Simulation summary

crystal  symmetry  case  functional  remark  result
Mg at the Σ27 (115)[1-10] symmetric tilt grain boundary in fcc Cu  -  substituting for Cu 1.4 Å from the boundary plane, one solute atom per 1.00 nm²  r2SCAN  this method missed its lab check  energy change on moving the solute from a substitutional site in bulk Cu to the segregation site -0.02 eV
monoclinic ZrO2  P21/c  C on O's site next to La on Zr's site, charge +3, at a 3-fold site of O, C1 symmetry, atom: the defect's C, with 2 O and 2 Zr as neighbours  r2SCAN  the structure may be metastable in r2SCAN  highest single-atom vibrational wavenumber with all other atoms frozen 1059 1/cm; middle principal Einstein frequency of the atom with the rest of the lattice held fixed 985 1/cm; lowest principal Einstein frequency of the atom with the rest of the lattice held fixed 523 1/cm
gaseous GeMe2  -  name: dimethylgermanium  binary-encounter-Bethe (BEB) theory on G0W0 levels//ωB97X-D3(BJ)  not checked against measurements; a structure keeps a stray imaginary mode  Maxwellian-averaged ionization rate coefficient at an electron temperature of 2 eV 5.9e-16 m³/s; Maxwellian-averaged ionization rate coefficient at an electron temperature of 3 eV 3.7e-15 m³/s; Maxwellian-averaged ionization rate coefficient at an electron temperature of 5 eV 2e-14 m³/s; Maxwellian-averaged ionization rate coefficient at an electron temperature of 10 eV 8.8e-14 m³/s
amorphous gallium zinc oxide with an atomic Ga:Zn ratio of 1:1  -  Zn atom (bonded to 4 O and 1 H; to 4 O without the defect; 1.73 Å from the defect) at an O vacancy with one H 2.2 Å away (charge -1; as H on metal; the missing O was bonded to 2 Ga and 2 Zn; the metals nearest to the vacant site are Ga at 1.4 Å, Ga at 1.6 Å, Zn at 2.1 Å, Zn at 2.6 Å and Zn at 2.7 Å)  LAK on r2SCAN geometries  such values missed their lab check; a learned potential made the glass; metals trap two of the electrons; the sign means little, as η is near 1  QCC C_Q for Zn-67 -13.6 MHz
HfZrO4  Pc  Al on Hf's site next to C on O's site, polar orthorhombic phase, Hf and Zr in alternate (001) planes, charge +3, at a 3-fold site of O, C1 symmetry  PBEsol at r2SCAN's lattice  -  average distance between the defect C atom and 2 neighboring O atoms 1.300 angstrom; average distance between the defect Al atom and 3 neighboring O atoms 1.844 angstrom
monoclinic HfO2  P21/c  (F_O + Ti_Hf) complex, charge 0, spin 1/2, on the O site with 3 Hf at a mean 2.08 Å, about C1 symmetry, nucleus: Ti with 6 O at 2.00 to 2.32 Å and 1 F at 2.21 Å, part of the defect and with the most spin  r2SCAN on HSE06 geometries  transition-metal guests' couplings missed their lab check; the orbital term is left out, and may be large; in a test radical the isotropic part was over 25% off the all-electron value  A_dip(⁴⁷Ti) (A∥ = A_iso + 2A_dip) 16.8 MHz
reaction Zr(N(CH3)2)3(Cp)* → Zr(N(CH3)2)3* + (Cp)* on Si-terminated ZrSi2(021) (axes c < a < b)  -  -  r2SCAN+rVV10//rev-vdW-DF2  this method puts whole depositions too far uphill  reaction energy with each species adsorbed separately -0.66 eV
VN  P-6m2  Hf_V  r2SCAN  -  QTAIM atomic charge q(Hf) 1.96 e; magnetic moment on the Hf atom 0 μB; relaxation volume 7.5 Å³; closest Hf-N contact 2.13 angstrom; closest Hf-V contact 2.68 angstrom
amorphous InGaZnO4 (cooled at 3 K/ps)  -  Zn atom (neighbours O at 1.99, 2.00 and 2.13 Å; H at 1.65 Å; nearest metal Zn at 2.64 Å; 1.65 Å from the defect) at an O vacancy holding one H (charge -1; as H on metal; the missing O was bonded to 2 Ga and 2 Zn; nearest metals Ga at 1.6 Å, Zn at 1.7 Å, Zn at 2.0 Å, Ga at 2.5 Å and Zn at 3.4 Å)  LAK on r2SCAN geometries  such values missed their lab check; a learned potential made the glass; it may ionize in a larger cell; metals trap two of the electrons, and in HSE06 such forms are almost never as stable as charge +1  QCC C_Q for Zn-67 14.9 MHz; ηQ 0.56
freestanding (110)-oriented rutile TiO2 (P42/mnm) film 6 cation layers thick  -  2×1 in-plane supercell, bare slab, 2 Sm replacing Ti plus 1 O vacancy in a 38 Å² cell, dopants in the film's middle layers  PBEsol on r2SCAN+rVV10 geometries  not checked against measurements  solution energy (taking up bixbyite Sm2O3 and giving off rutile TiO2) 0.571 eV per Sm; magnitude of the doping-induced change in the vacuum-level step 0.45 eV
reactant complex of the gas-phase protolysis Ir(acac)(cod) + CH3CH(CH3)OH → Ir(CH3CH(CH3)O)(cod) + Hacac  -  singlet; Hacac: acetylacetone (enol), acac: acetylacetonate, cod: 1,5-cyclooctadiene  ωB97X-D3(BJ)  -  Ir-O bond length (bond that breaks during the reaction) 2.06 angstrom; Mayer bond order of the Ir–O bond broken in the reaction 0.85; H-O bond length (bond that breaks during the reaction) 0.97 angstrom; Mayer bond order of the H–O bond broken in the reaction 0.95; r(Ir–O) for the bond made in the reaction 3.93 angstrom; MBO of the Ir–O bond that forms in the reaction 0.00
α-cristobalite SiO2(101) surface with 4.9 single silanol groups per nm²  -  band of the bend of OH bonded to Si (the highest in wavenumber of 3 such; one mode per cell) at the reacting site after the step Hf-O-H* + ZnEt2 → Hf-O-ZnEt* + C2H6 (earlier: HfCl4 binds at O-H and loses Cl as HCl, then H2O replaces the grafted group's Cl with OH, releasing HCl (three times)), 1.6 nm² surface cell  PBEsol  such values missed their lab check in r2SCAN+rVV10; another conformer than in r2SCAN+rVV10; the product may have lower forms  harmonic vibrational frequency 1055 1/cm
H interstitial in amorphous Sn-Zn-O (Sn:Zn = 1:1)  -  charge -1, H coordinated to Sn at 1.72 Å, nearest-neighbour O of H at 2.40 Å  r2SCAN  a learned potential made the glass; this method's wavenumbers just missed their lab check  maximum harmonic vibrational wavenumber of H 1888 1/cm; QTAIM charge of H -0.38 e
Si0.5Ge0.5(100)-(2×1), with one H on each dimer atom  -  etch step (*Si)GeH3 + *Ge-H → *Si + *Ge + GeH4(g) (GeH4 leaving, with a neighbour's H; once the site has reacted with 2 H2), at the Ge that starts bonded to H at 1.53, H at 1.53, H at 1.54 and Si at 2.40 Å, whose 2.40 Å bond breaks, 1.22 nm² cell  r2SCAN+rVV10  this method missed its lab check on barriers; one random arrangement of the alloy  reaction barrier height 1.73 eV
6-layer MoS2 in AbA BcB CaC BcB AbA BcB stacking  -  stacking sequence read from the bottom up, capital letters denote anions  rev-vdW-DF2 with spin-orbit coupling  not checked against measurements  V_2 − V_1 (mean electrostatic potential at each layer's atoms, layers numbered from the bottom) -53.1 mV; V_3 − V_2 (mean electrostatic potential at each layer's atoms, layers numbered from the bottom) -61.5 mV; V_4 − V_3 (mean electrostatic potential at each layer's atoms, layers numbered from the bottom) 61.6 mV; V_5 − V_4 (mean electrostatic potential at each layer's atoms, layers numbered from the bottom) 62.1 mV; V_6 − V_5 (mean electrostatic potential at each layer's atoms, layers numbered from the bottom) -70.4 mV
amorphous In-Ga-Zn oxide (In:Ga:Zn = 1:2:1)  -  O atom (bonded to 2 In and 1 Ga; 1.85 Å from the defect) at interstitial H (charge +1; as a hydroxyl; nearest metals Ga at 2.3 Å, Ga at 2.4 Å, In at 2.8 Å, Ga at 2.9 Å and In at 3.0 Å)  LAK on r2SCAN geometries  such values missed their lab check; a learned potential made the glass; includes a lasting rearrangement of the glass; the sign means little, as η is near 1  NQCC C_Q for ¹⁷O -4.22 MHz
Pd2Si  P-62m  germanium diffusing by the vacancy mechanism, on the Pd sublattice, in a pair with one Pd vacancy  PBEsol on r2SCAN geometries  not checked against measurements; the host rearranges differently round the pair and the lone vacancy  solute–vacancy binding enthalpy at 0 K (positive when the pair is bound) 0.37 eV
La2O3 on HfO2 (both amorphous)  -  O atom (bonded to 4 La at 2.25 to 3.15 Å; 6.3 Å from the defect's centre; 4.9 Å into the amorphous La2O3 from the other interface) at an O vacancy (charge +2; 3.5 Å into the amorphous La2O3 from the interface) in a stack  HSE06 ΔSCF  atoms' shifts narrowly missed their lab check; one small model of the interface; includes a wider rearrangement of the stack  O 1s BE shift (reference: mean peak position inside the amorphous La2O3, defect absent) -0.03 eV
beta-Si3N4  -  (Mg_Si + Si_N) complex, N site with 3 Si ligands, mean bond length 1.73 Å, net spin moment 0 μB when the charge is +1 and 1 μB when it is 0  HSE06  such energies were too low in their lab check  vertical luminescence energy for conduction-band electron capture, initial defect charge +1 1.75 eV; vertical photoionization energy for electron emission from charge state 0 3.70 eV; vertical luminescence energy for valence-band hole capture, initial defect charge 0 2.07 eV; vertical excitation energy from the VBM to the defect level, initial charge state +1 4.02 eV
reaction Al(CH3CH(CH2)CH3)3* → Al(CH3CH(CH2)CH3)2* + CH3CH(CH2)CH3* on Al/Ni-terminated NiAl(110) precovered with 1.2 iPr-amd per nm²  -  1.64 nm² cell, iPr-amd: N,N'-diisopropylacetamidinate  rev-vdW-DF2  getting through the layer probably has a higher barrier  Al-C separation at the saddle point for the dissociating bond 2.73 angstrom; magnitude of the imaginary frequency at the transition state in the rigid-slab approximation 80 1/cm; net Bader charge of the adsorbate at the transition state -0.19 e; ΔZPE‡ (forward) 0.03 eV
GaSb (F-43m) with O on 6.25% of the Sb sites (1.1×10²¹ cm⁻³)  -  periodic array of neutral dopants, at the undoped r2SCAN+rVV10 lattice, site symmetry 3m, no spin-orbit coupling  r2SCAN  not checked against measurements; another form is close in energy, and other methods may prefer it; its carriers are neither clearly free nor bound  calculated average position of the impurity-derived gap band with respect to the valence band top 0.55 eV; calculated lowest energy of the dopant-induced band in the gap, referenced to the top of the valence band 0.01 eV; calculated energy above the VBM of the top of the impurity band in the bandgap 0.80 eV; occupied fraction of the impurity-derived gap states 50 %; fraction of the in-gap impurity band localized on O 5 %; projection of the in-gap impurity band onto the atoms adjacent to O 28 %
reaction Cu(P(CH3)3)(acac)* → Cu(CH3C(O)CHC(CH2)O)(P(CH3)3)* + H* on Al-terminated θ-CuAl2(001) precovered with 16.4 H per nm²  -  1.83 nm² cell, acac: acetylacetonate  optB88-vdW//rev-vdW-DF2  the same calculation in rev-vdW-DF2 missed its lab check on clean surfaces' barriers; the surface itself rearranges; the layer rearranges into a higher form than its reference, and a lower one may exist; may include a further rebuilding of the surface; a lower path, on which other bonds change too, may exist; the clean surface was searched harder than the layer  coverage-induced shift of the transition-state energy from its clean-surface value, both relative to the gas phase 2.20 eV
rhombohedral LaAlO3  R-3c  Bi-for-Al substitution  DD-RSH-CAM  a further charge may be stable  maximum stable charge state 2 e; lower limit of the stable charge states 0.00 e
amorphous indium gallium oxide with an atomic In:Ga ratio of 2:1  -  In atom (with a share of the trapped electrons; neighbours O at 2.12, 2.19, 2.25 and 2.57 Å; nearest metal In at 2.81 Å; 5.16 Å from the defect) at interstitial H (charge -1; as a hydroxyl; nearest metals Ga at 2.4 Å, In at 2.6 Å, Ga at 2.8 Å, In at 3.0 Å and In at 3.1 Å)  LAK on r2SCAN geometries  such values missed their lab check, which had only other elements; a learned potential made the glass; metals trap two of the electrons, and in HSE06 such forms are almost never as stable as charge +1  indium-115 quadrupolar coupling C_Q -423 MHz; ηQ 0.25